Simulation summary

4H-SiC, scandium replacing silicon complexed with beryllium replacing silicon, 4H polytype, charge -2, spin 1/2, on the hexagonal site of Si and the quasi-cubic site of Si, about Cs symmetry, nucleus: C with 4 Si at 1.86 to 1.91 Å, 2.81 Å from the atom with the most spin, mean of 2 alike / PBEsol on HSE06 geometries / carbon-13 contact hyperfine coupling 13.1 MHz / axial component b of the carbon-13 hyperfine tensor (A∥ = a + 2b) 4.90 MHz / Voronoi spin population of the atom 0.045 electrons